First-principles data

r²SCAN predicts that an O atom (bonded to 2 In and 1 Ga; 3.54 Å from the defect) at an O vacancy holding two H (charge 0; as one H on metal and a hydroxyl; the missing O was bonded to 3 In; nearest metals In at 2.0 Å, In at 2.1 Å, In at 2.3 Å, Zn at 3.0 Å and Zn at 3.2 Å) in InGaZnO₄ in the amorphous state (remark: such values missed their lab check; a learned potential made the glass; it may ionize in a larger cell; includes a lasting rearrangement of the glass) has an oxygen-17 quadrupolar coupling C_Q of 4.96 MHz and an EFG tensor asymmetry of 0.34.